First-principles data

According to ωB97M-V/C-PCM//B3LYP-D4, the aqueous oxidation of the Si-H bond of Si(SiH3)F2-H (a cluster model of silicon) by H2O2 with NH3 (3 further explicit waters, etchant at 1 mol/L, its parts already together, multistep oxidation) (remark: this method missed its lab check) has a ΔG of the reactant complex vs. separated reactants (25 °C) of 28.7 kJ/mol, a Gibbs energy of activation for TS1 measured from the separated reactants (Si-O formation and H transfer, 25 °C) of 30.0 kJ/mol, a Gibbs free energy of the intermediate (adduct) relative to the separated reactants at 25 °C of -8.0 kJ/mol and a ΔG(separated reactants → product complex) at 25 °C of -468.6 kJ/mol.
According to ωB97M-V/SMD//B3LYP-D4, the aqueous cleavage of the Ga-N bond of GaF2(H2O)-NHGa(OH)2(H2O) (a cluster model of GaN) by H2O2 (keeping its O-O bond) (3 further explicit waters, etchant at 1 mol/L, a path on which the metal first binds the new group) (remark: this method missed its lab check; includes the metal's uptake of water; the metal may hold too few waters; forms with a further bridge, which can be much lower, were left out) has a ΔG of the reactant complex vs. separated reactants (25 °C) of -8.9 kJ/mol, a Gibbs energy of the first transition state relative to the separated reactants (2 Ga-O bonds form and H transfer, 25 °C) of 27.0 kJ/mol, a Gibbs free energy of the intermediate (bond intact, new non-water ligand on the metal) relative to the separated reactants at 25 °C of 1.7 kJ/mol, a G(TS2) − G(separated reactants) for the Ga–N bond-breaking step at 25 °C of 63.7 kJ/mol and a ΔG(separated reactants → product complex) at 25 °C of -17.6 kJ/mol.
At the LC-ωPBE-D3(BJ)/SMD//B3LYP-D4 level, the breaking of the germanium–oxygen bond of Ge(OH)3-OSiH3, a cluster mimicking the oxide formed from SiGe, by the F⁻ ion in water (A-type (associative) path, +1 explicit H2O, 1 M etchant) (remark: this method missed its lab check; with so few waters the separated reactants lie too high, so the etchant seems too reactive) shows a ΔG of the reactant complex vs. separated reactants (25 °C) of -8.4 kJ/mol, a first transition-state free energy referenced to the reactants at infinite separation (germanium–fluorine bond formation, 25 °C) of 2.7 kJ/mol, a Gibbs free energy of the intermediate (adduct) relative to the separated reactants at 25 °C of -28.6 kJ/mol, a G(TS2) − G(separated reactants) for the Ge–O bond-breaking step at 25 °C of 32.5 kJ/mol and a ΔG(separated reactants → product complex) at 25 °C of -15.0 kJ/mol.
At the ωB97M-V/SMD//B3LYP-D4 level, aqueous Si-Si bond cleavage of Si(OH)2-Si by water with H3PO4 assisting, ten-atom silicon cage capped with H, edge site, as on the (100) face (cluster model) (associative pathway, 3 additional explicit waters, etchant concentration 1 mol/L) (remark: this method missed its lab check) shows a ΔG of the reactant complex vs. separated reactants (25 °C) of 19.2 kJ/mol, a first transition-state free energy referenced to the reactants at infinite separation (silicon–oxygen bond formation, 25 °C) of 68.5 kJ/mol, a Gibbs free energy of the first intermediate (adduct) relative to the separated reactants at 25 °C of 65.6 kJ/mol, a G_rel(TS2) for Si-Si scission and H transfer (T = 25 °C, isolated reactants = 0) of 86.2 kJ/mol, a ΔG of the second intermediate vs. separated reactants (bond broken, new group bound to the center, 25 °C) of 73.3 kJ/mol and a Gibbs energy ΔG of transition state 3 (hydrogen transfer step) with respect to infinitely separated reactants at 25 °C of 76.3 kJ/mol.
According to DLPNO-CCSD(T)/CBS//B3LYP-D4 plus ωB97M-V/SMD solvation, the aqueous oxidation of the Si-H bond of Si(SiH3)2(OH)-H (a cluster model of silicon) by H2O2 with HF (3 further explicit waters, etchant at 1 mol/L, its parts already together, multistep oxidation) (remark: this method missed its lab check) has a ΔG of the reactant complex vs. separated reactants (25 °C) of 21.8 kJ/mol, a Gibbs free energy of the intermediate (adduct) relative to the separated reactants at 25 °C of 77.8 kJ/mol, a ΔG of TS2 relative to the separated reactants (H–O formation, Si–H and O–O cleavage, 3 H transfers, 25 °C) of 113.2 kJ/mol and a ΔG(separated reactants → product complex) at 25 °C of -430.0 kJ/mol.
At the r2SCAN-D4/SMD//B3LYP-D4 level, OH⁻-induced splitting of the B–O bond in the borosilicate glass model B(OH)2-OSi(OH)3 under aqueous conditions (associative pathway, 6 additional explicit waters, etchant concentration 1 mol/L) (remark: this method missed its lab check) shows a ΔG of the reactant complex vs. separated reactants (25 °C) of -35.4 kJ/mol, a first transition-state free energy referenced to the reactants at infinite separation (boron–oxygen bond formation, 25 °C) of -1.0 kJ/mol, a Gibbs free energy of the first intermediate (adduct) relative to the separated reactants at 25 °C of -8.4 kJ/mol, a ΔG(TS2, 2 H transfers) vs. separated reactants at 25 °C of -8.4 kJ/mol, a Gibbs free energy change from the separated reactants to the second intermediate, an adduct, at 25 °C of -38.1 kJ/mol and a free energy of the third transition state (B-O bond breaking) with respect to the isolated reactants at 25 °C of -0.3 kJ/mol.
At the PBE0-D3(BJ)/SMD//B3LYP-D4 level, OH⁻(aq) with N(CH3)4⁺(aq) cleaving the Si-Si bond of Si(OH)F-Si on an edge of a ten-atom silicon cluster capped with H modelling a (100) surface (3 more waters included explicitly, 1 mol dm⁻³ etchant with its components already associated, proceeds associatively) (remark: this method missed its lab check) shows a ΔG of the reactant complex vs. separated reactants (25 °C) of -36.5 kJ/mol, a Gibbs energy change at 25 °C on going from the separated reactants to transition state 1 (Si-O formation accompanied by 2 H transfers) of 24.8 kJ/mol, a Gibbs free energy of the first intermediate (adduct) relative to the separated reactants at 25 °C of -19.9 kJ/mol, a ΔG(separated reactants → TS2) for Si–Si bond cleavage at 25 °C of -24.5 kJ/mol, a ΔG of the second intermediate vs. separated reactants (bond broken, new group bound to the center, 25 °C) of -47.1 kJ/mol and a Gibbs energy ΔG of transition state 3 (hydrogen transfer step) with respect to infinitely separated reactants at 25 °C of -35.4 kJ/mol.
At the r2SCAN-D4/SMD//B3LYP-D4 level, the aqueous cleavage of the Si-Si bond of SiH(OH)2-SiH3 (a cluster model of silicon) by OH⁻ with N(CH3)4⁺ (3 further explicit waters, etchant at 1 mol/L, its parts already together, associative path) (remark: this method missed its lab check) shows a ΔG of the reactant complex vs. separated reactants (25 °C) of -28.0 kJ/mol, a Gibbs free energy of the first intermediate (adduct) relative to the separated reactants at 25 °C of 4.8 kJ/mol, a ΔG(separated reactants → TS2) for Si–Si bond cleavage at 25 °C of 11.0 kJ/mol, a ΔG of the second intermediate vs. separated reactants (bond broken, new group bound to the center, 25 °C) of -33.7 kJ/mol, a Gibbs energy ΔG of transition state 3 (hydrogen transfer step) with respect to infinitely separated reactants at 25 °C of -36.9 kJ/mol and a ΔG(separated reactants → product complex) at 25 °C of -128.6 kJ/mol.
According to LC-ωPBE-D3(BJ)/SMD//B3LYP-D4, Hf-O bond scission in Hf(OSiH3)2(OH)-OSiH3 (Hf silicate cluster model) by aqueous HF in the presence of H3O⁺ (3 extra explicit H2O, [preassociated etchant] = 1 M, via initial coordination of the entering group to the metal) (remark: this method missed its lab check; includes the metal's uptake of water; the metal may hold too few waters; forms with a further bridge, which can be much lower, were left out) has a ΔG of the reactant complex vs. separated reactants (25 °C) of -67.6 kJ/mol, a Gibbs energy of activation for TS1 measured from the separated reactants (Hf-F formation and H transfer, 25 °C) of -36.8 kJ/mol, a relative Gibbs energy of intermediate 1 (bond intact, new group other than H2O on the metal center, 25 °C, separated reactants = 0) of -83.0 kJ/mol, a ΔG(IM2) relative to isolated reactants (bond unbroken, new metal-bound group other than H₂O, T = 25 °C) of -90.5 kJ/mol, a free energy of the third transition state (Hf-O bond breaking) with respect to the isolated reactants at 25 °C of -65.7 kJ/mol and a ΔG(separated reactants → product complex) at 25 °C of -91.7 kJ/mol.
According to PBE0-D3(BJ)/SMD//B3LYP-D4, aqueous-phase Hf–O bond breaking by the OH⁻ anion in hafnium silicate modeled by the Hf(OSiH3)2(OH)-OSiH3 cluster (3 more waters included explicitly, 1 mol dm⁻³ etchant, proceeds by hydrolysis) (remark: this method missed its lab check; includes the metal's uptake of water; the metal may hold too few waters; forms with a further bridge, which can be much lower, were left out) has a ΔG of the reactant complex vs. separated reactants (25 °C) of -68.9 kJ/mol, a Gibbs free energy of activation for Hf–O bond cleavage at 25 °C relative to the separated reactants of -14.2 kJ/mol and a ΔG(separated reactants → product complex) at 25 °C of -42.8 kJ/mol.
According to ωB97M-V/C-PCM//B3LYP-D4, the aqueous cleavage of the In-P bond of In(OH)2(H2O)-PH2 (a cluster model of InP) by water (6 further explicit waters, in pure water, hydrolysis) (remark: this method missed its lab check; includes the metal's uptake of water; the metal may hold too few waters) has a ΔG of the reactant complex vs. separated reactants (25 °C) of -35.9 kJ/mol, a free energy ΔG at 25 °C of the first activated complex, for transfer of H, taking the separated reactants as zero of 74.6 kJ/mol, a G_rel of the intermediate (bond retained, no new ligand but H₂O on the metal, T = 25 °C, isolated reactants as zero) of 6.9 kJ/mol and a ΔG(separated reactants → product complex) at 25 °C of -4.1 kJ/mol.
According to r2SCAN-D4/SMD//B3LYP-D4, Si–N bond scission in aqueous Si(OH)3-NHBH2, a molecular model of SiBN, by H2O with the aid of H3PO4 (3 additional explicit water molecules, 1 M etchant, direct pathway without adduct formation) (remark: this method missed its lab check) has a ΔG of the reactant complex vs. separated reactants (25 °C) of 8.7 kJ/mol.
At the LC-ωPBE-D3(BJ)/SMD//B3LYP-D4 level, hydrolysis of the W–O bond in the WO3 cluster model WO2(OH)-OWO2OH by H2O in aqueous solution (extra explicit H2O: 6, medium: pure water, reaction: hydrolysis) (remark: this method missed its lab check; includes the metal's uptake of water; the metal may hold too few waters; forms with a further bridge, which can be much lower, were left out) shows a ΔG of the reactant complex vs. separated reactants (25 °C) of -78.9 kJ/mol, a Gibbs free energy of activation for W–O bond cleavage at 25 °C relative to the separated reactants of -27.7 kJ/mol and a ΔG(separated reactants → product complex) at 25 °C of -42.0 kJ/mol.
According to ωB97M-V/SMD//B3LYP-D4, Ta–O bond cleavage in TaO(OH)2-OTaO(OH)2 (a cluster model of Ta2O5) by aqueous NH2OH attacking through its O atom (3 additional explicit water molecules, 1 M etchant, pathway in which the metal first binds the incoming group) (remark: this method missed its lab check; includes the metal's uptake of water; the metal may hold too few waters; forms with a further bridge, which can be much lower, were left out) has a ΔG of the reactant complex vs. separated reactants (25 °C) of -74.9 kJ/mol, a Gibbs energy of activation for TS1 measured from the separated reactants (Ta-O formation and H transfer, 25 °C) of -68.4 kJ/mol, a relative Gibbs energy of intermediate 1 (bond intact, new group other than H2O on the metal center, 25 °C, separated reactants = 0) of -112.2 kJ/mol, a G(TS2) − G(separated reactants) for H transfer at 25 °C of -75.4 kJ/mol, a ΔG(IM2) relative to isolated reactants (bond unbroken, new metal-bound group other than H₂O, T = 25 °C) of -87.6 kJ/mol and a free energy of the third transition state (Ta-O bond breaking) with respect to the isolated reactants at 25 °C of -49.1 kJ/mol.
At the DLPNO-CCSD(T)/CBS//B3LYP-D4 plus ωB97M-V/SMD solvation level, the aqueous cleavage of the Si-C bond of Si(OH)3-CH2F (a cluster model of a low-k film, as made or after a plasma) by acid hydrolysis with H3O⁺ (associative pathway, 3 additional explicit waters, etchant concentration 1 mol/L) (remark: this method missed its lab check; probably too high, as the hydronium must stay beside the bond) shows a ΔG of the reactant complex vs. separated reactants (25 °C) of 32.2 kJ/mol, a first transition-state free energy referenced to the reactants at infinite separation (silicon–oxygen bond formation, 25 °C) of 65.2 kJ/mol, a Gibbs free energy of the intermediate (adduct) relative to the separated reactants at 25 °C of 55.5 kJ/mol, a ΔG(25 °C) for separated reactants → TS2 (2 H transfers accompanying Si–C cleavage) of 201.2 kJ/mol and a ΔG(separated reactants → product complex) at 25 °C of -70.5 kJ/mol.
According to PBE0-D3(BJ)/SMD//B3LYP-D4, In-O bond scission in In(OH)2(H2O)-OSi(OH)3 (In silicate cluster model) by H2O2 in water without O-O bond cleavage (3 additional explicit water molecules, 1 M etchant, pathway in which the metal first binds the incoming group) (remark: this method missed its lab check; includes the metal's uptake of water; the metal may hold too few waters; forms with a further bridge, which can be much lower, were left out) has a ΔG of the reactant complex vs. separated reactants (25 °C) of -29.4 kJ/mol, a first transition-state free energy referenced to the reactants at infinite separation (indium–oxygen bond formation, 25 °C) of -7.1 kJ/mol, a relative Gibbs energy of intermediate 1 (bond intact, new group other than H2O on the metal center, 25 °C, separated reactants = 0) of -10.0 kJ/mol, a ΔG(TS2, 2 H transfers) vs. separated reactants at 25 °C of -9.8 kJ/mol, a ΔG(IM2) relative to isolated reactants (bond unbroken, new metal-bound group other than H₂O, T = 25 °C) of -19.9 kJ/mol and a free energy of the third transition state (2 hydrogen transfers) relative to the isolated reactants at 25 °C of -0.5 kJ/mol.